Simulation summary

With r2SCAN meta-GGA, we obtain for CuSiF₆ (copper fluorosilicate) (space group P1̄) (at the lattice parameters of CuGeF₆) a max. atomic spin moment ms of 0.825 Bohr magnetons.

With HSE06 hybrid DFT, we obtain for CaNiO₂ (space group P4/mmm) (P = 12 GPa) a max. atomic spin moment ms of 0.000 Bohr magnetons.

Calculations on Sr₂Cu₂Cr₂TeS₅ (space group Pm) with WC yield a max. atomic spin moment ms of 3.180 Bohr magnetons.

With HISS, we obtain for VWS₃Se (space group P3m1) (P = 4 GPa) a max. atomic spin moment ms of 1.172 Bohr magnetons.